compound	method	remark	rate per path of exchange with a surface atom (25 °C) [s⁻¹]	rate per path of exchange with a surface atom (100 °C) [s⁻¹]	rate per path of exchange with a surface atom (250 °C) [s⁻¹]	rate per path of exchange with a surface atom (400 °C) [s⁻¹]
Mo monomer on a monolayer of Co strained pseudomorphically to Cu(100)	transition-state theory on PBEsol	not checked against measurements; the adatom is metastable, as it's lower once it enters or rearranges the surface; the added element's arrangement is assumed; the prefactor is assumed, and may be tenfold off	8100	390000	3.3e+07	3.8e+08